First-principles data

Formula & Case & Theory & Remark & Result \\
\hline
HfO$_2$:Co (3.12 cat%) in the monoclinic P21/c phase with compensating V_O on 1.56% of sites & stress-free, one quasi-random Hf31CoO63 cell & PBEsol & - & average clamped static dielectric constant 18.0; minimum principal value of the static relative permittivity tensor at fixed strain 15.0; ε$_2$^S (static, ε$_1$^S ≤ ε$_2$^S ≤ ε$_3$^S, principal values) 18.8; largest principal static dielectric constant at fixed strain 20.3 \\
gas-phase reaction ZrF2(OH)2 → ZrF2(OH) + OH & - & a collision-limit estimate on r2SCAN-D4//PBE0-D3(BJ) & not checked against measurements & log10 of an upper bound on the high-pressure rate constant in s⁻¹ at 200 °C -39.9; log10 of an upper bound on the high-pressure rate constant in s⁻¹ at 300 °C -30.0; log10 of an upper bound on the high-pressure rate constant in s⁻¹ at 400 °C -23.0 \\
hydroxylated α-Al2O3(0001), with 15.3 bridging OH per nm² & O atom (in C13H17HfO; bonded to C and Hf; accepting an H bond from O) of the adsorbed product of the step O-H* + Hf(MeCp)2Me(OMe) → O-Hf(MeCp)2(OMe)* + CH4, coverage 0.73 per nm² & HSE06 ΔSCF on r2SCAN+rVV10 geometries & its lab check passed, but had no case like this; the product may have lower forms & O 1s binding energy (referenced to the vacuum level of the adsorbate-free surface, calibrated to one measured line) 535.23 eV; O 1s BE shift from the substrate signal 1.08 eV \\
CH$_2$C(O)CHCC on Ru(10-11) & - & r2SCAN+rVV10//rev-vdW-DF2 & the same calculation in rev-vdW-DF2 missed its lab check & E$_{form}$ (ref. CH$_4$(g), H$_2$O(g), H$_2$(g)) 4.71 eV \\
InGaZnO$_4$ (amorphous, quench rate = 270 K/ps) & Zn atom (bonded to 3 O; to 4 O without the defect; 2.18 Å from the defect) at an O vacancy holding two H (charge +2; as one H on metal and a hydroxyl; the missing O was bonded to 2 In, 1 Ga and 1 Zn; nearest metals Ga at 1.7 Å, Zn at 2.2 Å, In at 2.3 Å, In at 2.3 Å and In at 3.7 Å) & r²SCAN & such values missed their lab check; a learned potential made the glass & C_Q (e²qQ/h) of ⁶⁷Zn 46.7 MHz; η$_Q$ 0.39 \\
the gas-phase ion-pair formation e⁻ + CFI → CF⁺ + I⁻ + e⁻ & - & r2SCAN-D4//ωB97X-D3(BJ) & not checked against measurements & minimum energy thermochemically required for the reaction at 0 K 8.54 eV \\
3-atom Sn cluster on H-passivated Si(111) with one H per surface Si atom & lowest form found, unreacted with the surface & rev-vdW-DF2 & the same calculation in r2SCAN+rVV10 missed its lab check; rests on an intact structure that is metastable against reacting with the surface & energy released per atom when isolated adatoms aggregate into the cluster (positive if exothermic) 1.34 eV; E_(N−1) + E$_1$ − E$_N$ (adsorbed clusters and isolated adatom) 2.26 eV \\
O-deficient site (V_O) with added F close to the a-HfO$_2$/a-In$_2$O$_3$ interface & 6.5 Å into the amorphous In2O3 from interface 1 & HSE06 & one site in one model; not checked against measurements & binding energy with respect to atomic F (positive = exothermic binding), q = +1 → +1 5.66 eV \\